Calculated properties

compound  theory  remark  result
cubic CdS(110)/tetragonal AlInP2(100) [zincblende (110)] junction  r2SCAN+rVV10  not checked against measurements  barrier height for holes going from CdS to AlInP2 -0.82 eV; barrier height for electrons going from AlInP2 to CdS -1.10 eV
orthorhombic GeSe(001)/cubic PoO2(110) junction  r2SCAN+rVV10 with HSE06 band edges  -  barrier height for holes going from GeSe to PoO2 1.38 eV
I4/mmm La2O2Te(101) on Pbam Pb3O4(110)  r2SCAN+rVV10 with HSE06 band edges  -  barrier height for holes going from La2O2Te to Pb3O4 1.50 eV; barrier height for electrons going from Pb3O4 to La2O2Te 2.37 eV
cubic InAs(100)/cubic CuI(100) junction, lattice match 2  r2SCAN+rVV10 with HSE06 band edges  not checked against measurements  barrier height for holes going from InAs to CuI -0.17 eV; barrier height for electrons going from CuI to InAs -2.43 eV
tetragonal CuInS2(110)/cubic GaAs(110) junction  r2SCAN+rVV10 with HSE06 band edges  -  barrier height for holes going from CuInS2 to GaAs -0.54 eV; barrier height for electrons going from GaAs to CuInS2 -0.66 eV
tetragonal BiOF(001)/tetragonal CdZnTe2(100) [zincblende (110)] junction  r2SCAN+rVV10 with HSE06 band edges  -  barrier height for holes going from BiOF to CdZnTe2 -2.72 eV
cubic Rb2PtCl6(110)/tetragonal Si3Ge(112) [diamond structure (110)] junction  r2SCAN+rVV10 with HSE06 band edges  -  barrier height for holes going from Rb2PtCl6 to Si3Ge -1.53 eV; barrier height for electrons going from Si3Ge to Rb2PtCl6 0.66 eV
cubic GaSb(100)/cubic LaP(100) junction  r2SCAN+rVV10 with HSE06 band edges  -  barrier height for holes going from GaSb to LaP 0.59 eV; barrier height for electrons going from LaP to GaSb 1.13 eV